Calculations on La2Te3O12 (space group P-3m1) with r2SCAN yield a shear modulus G of 59 GPa and a Young's modulus (Y) of 149 GPa.